1. clean β-Si3N4(0001) slab, surface N atom (bonded to 2 Si, and to C of the adsorbate; 0.4 Å below the adsorbate-free surface's top heavy atom) beside intact adsorbed acetylacetone (enol), adsorption density 0.67 nm⁻²: r2SCAN on r2SCAN+rVV10 geometries (remark: the surface is metastable, as it has a lower form; at best metastable, as a reacted form is lower) net Bader charge of the nitrogen atom in the ground state -1.91 e, final-state Bader charge of N, including the core-hole charge -1.53 e